Computed values

With r²SCAN, we obtain for BaGa2Se4 (Cccm) a hole mass (harmonic mean over directions) of 0.708 m_e, a shear modulus (Hill average) of 16.64 GPa, a Young's modulus (Hill average) of 41.98 GPa, a Poisson's ratio (Hill average) of 0.262, a longitudinal speed of sound in a polycrystal of 3.285 km/s and a transverse speed of sound in a polycrystal of 1.866 km/s.
With HSEsol, we obtain for Sc₄Y₅Mg (#123) a calculated band gap of 0.00 eV.
Calculations on MoW₂SiC₄ (#156) with HSE yield a density of states within about 0.4 eV of the Fermi level of 0.372 states/eV per atom.
Calculations on the (010) face of In₂RbCsO₂ (#8) (5.3 Å thick film) with GGA-PBEsol (remark: doubtful: the cells may differ in a second way, such as a distortion that only some of them made, so their differences needn't come from the stated change) yield an electron affinity of 2.30 eV.
Calculations on the (010) face of HfAg₂BaSe₄ (#23) (11.4 Å thick film) with SCAN yield an ionization energy of 5.72 eV.
With vdW-DF3-opt2, we obtain for a substitutional niobium impurity at the antimony site (Nb_Sb) (6-fold site) in YSb₄Te₇ (#164) (1-in-12 replacement) (remark: doubtful) a substitution energy of 0.52 eV.
Calculations on Ni₄PtPd₃Co (#42) with PET-OMat-S (machine-learned potential) yield a volume of 13.0 Å³/atom.
Calculations on a substitutional zirconium impurity at the silver site (Zr_Ag) in tetragonal InAgS₂ (1-in-10 replacement) with HSE (remark: doubtful: it includes the strain energy of another functional's geometry) yield a substitution energy of 0.39 eV.